Calculated properties

Within PBE, Al4PSb3 (space group Amm2) (keeping the Ga4PSb3 lattice) is found to have a hole mass (harmonic mean over directions) of 0.182 m_e.
Within r2SCAN, Mg2HfGeO6 (space group R3) (remark: doubtful) is found to have a hole mass (harmonic mean over directions) of 4.999 m_e.